Simulation summary

Q: What does DFT-PBEsol give for LaYCl6 [P-6]?
A: The elastic Debye temperature is 266.4 K.

Task: estimate the PET-OMat-S+D3(BJ) (machine-learned potential) result for MgZnSi2As4 [I-4].
Answer: elastic Debye temperature 341.7 K

Q: What does DFT-r2SCAN give for Na2H6SeSO10 [P1]?
A: The elastic Debye temperature is 344.9 K.

Task: estimate the MACE-MPA-0 (machine-learned potential) result for Ti2GeO6 [C2].
Answer: elastic Debye temperature 313.9 K

Task: estimate the SevenNet-0 (machine-learned potential) result for Si6GeC2Sn3 [Cm] (remark: doubtful: it relaxed to a cell whose proportions differ from the given one's by over 8%).
Answer: elastic Debye temperature 292.9 K

Task: estimate the PET-OMat-S (machine-learned potential) result for Co2Ni2GeSi3 [Pm].
Answer: elastic Debye temperature 466.3 K

Task: estimate the DFT (LDA) result for CuAu-ordered InGaP2 [P-4m2].
Answer: elastic Debye temperature 358.9 K

Task: estimate the MACE-MPA-0 (machine-learned potential) result for Co4HfZrGe4 [Cmmm].
Answer: elastic Debye temperature 373.1 K

Q: What does DFT-PBEsol give for Ba2ZrPbO6 [I4/m] (remark: doubtful)?
A: The elastic Debye temperature is 330.9 K.

Q: What does MACE-MPA-0 (machine-learned potential) give for Hf2SnSiO8 [P-1]?
A: The elastic Debye temperature is 509.2 K.

Task: estimate the DFT-PBEsol result for LaScBr4Cl2 [Pm].
Answer: elastic Debye temperature 155.3 K

Q: What does rigid-ion Morse (force field) give for MgZnSnSiO6 [R3]?
A: The elastic Debye temperature is 544.2 K.